First-principles data

KCu2PdBr8 (P-1) by r²SCAN+rVV10 -> formation energy -0.58 eV per atom
SnNbTe<sub>2</sub> (tin niobium telluride) (P-6m2) by r²SCAN+rVV10 -> states at the Fermi level 0.58 per eV per atom